{"formula": "Mg4Ni3AgSb4", "sg": "P-43m, No. 215", "xc": "PET-OMAD-S (machine-learned potential)", "bulk elastic modulus [GPa]": 80}
{"formula": "VCd3", "sg": "I4/mmm, No. 139", "case": "same cell size and shape as VAl3", "xc": "PBEsol", "mean nearest-neighbor separation [Å]": 2.643, "average of the 12 shortest interatomic distances from the Cd site [Å]": 2.736}